| crystal | symmetry | method | volume [Å³/atom] |
|---|---|---|---|
| PdPt5Ag2 | Immm | PBEsol | 15.2 |
| AgCu2VSe4 | P-42m | PBEsol | 22.9 |